First-principles data

* HCl adsorbed on the Ir(111) surface precovered with 5.8 × 10^14 O atoms/cm², 1.03 nm² of surface per periodic cell: RPBE//rev-vdW-DF2 (remark: the same calculation in rev-vdW-DF2 missed its lab check on clean surfaces; an adsorbed state may be short-lived) adsorption energy E_ads (negative = bound) 0.09 eV, shift in adsorption energy vs. the clean surface (positive if weaker) -0.13 eV
* amorphous In-Ga-Zn oxide (In:Ga:Zn = 2:1:1), O atom (bonded to 4 In at 2.15 to 2.27 Å), defect-free, quenched sample 7: HSE06 on r2SCAN geometries (remark: such values missed their lab check; a learned potential made the glass) oxygen-17 quadrupolar coupling C_Q -3.14 MHz
* Cl:Si(001)-2×1, band of the Ge-Si stretch of Si bonded to three Cl and Ge (mixed with the skeletal bend at Si bonded to three Cl and Ge; symmetric Si-Cl stretch of Cl bonded to Si; one mode per cell) at the reacting site after the step SiCl2(g) + Cl* → SiCl3* (at a surface Ge atom next to Si), cell covering 2.4 square nanometres: rev-vdW-DF2 (remark: not checked against measurements; the product may have lower forms) infrared intensity I_⊥ (per cell, field perpendicular to the surface plane) 0.3 km/mol
* L12 Ir3Ti in Pm-3m: HSE06 (remark: not checked against measurements) ρ₀λ product (constant mean free path approximation) 9.44 ×10⁻¹⁶ Ω m²